DFT results

crystal	functional	cell volume per atom [Å³/atom]
olivine-type Mg<sub>2</sub>GeSe<sub>4</sub>	HSE06	24